Calculated properties

transition state of the gas-phase oxidative addition Ru(chd)(CO)2 + H2 → RuH2(chd)(CO)2, singlet path, step 2 of 2; chd: 1,3-cyclohexadiene by ωB97X-D3(BJ) => unsigned imaginary frequency ν_i 72 cm^-1, Hirshfeld partial charge summed over the first reactant's atoms 0.10 e
N on O's site in amorphous Ga-Zn oxide (Ga:Zn = 5:1), at an O site originally bonded to Ga at 1.83 Å, Ga at 1.84 Å, Ga at 1.92 Å by r2SCAN (remark: a learned potential made the glass; not checked against measurements, and a related check on crystals missed; a single hole may be bound too weakly; one site in one model) => effective two-electron correlation energy (U_eff) 0.23 eV